Computed values

Calculations on Y6Ga2Al (P-62m) with DFT-PBEsol yield a C33 of 74.72 GPa, a C44 of 36.43 GPa, a ν_VRH of 0.339, a longitudinal sound velocity v_l (polycrystalline) of 4.107 km/s, a transverse sound velocity v_t of the polycrystalline aggregate of 2.027 km/s and a θ_D from the mean sound velocity of 229.3 K.

Calculations on indium replacing mercury (InHg) in AlHg2AgTe4 (I-42m, #121) (x_In = 6.25%) with DFT-PBEsol yield a computed gap between the highest occupied and lowest unoccupied levels of 0.000 eV.